triclinic RbTlSn₂Po₆ (space group P1) | r2SCAN | volume 43.3 Å³ per atom
LaCrN2 (space group P4/nmm) | PBE | volume 13.5 Å³ per atom